Calculated properties

At the r2SCAN with HSE06 band edges level, the O_i defect in trigonal CsTa3O6(SeO3)2 (P-3m1) (under the most favorable growth conditions for the defect) (remark: further charges may be stable) shows an E_form at the VBM (q = -2) of 6.51 eV.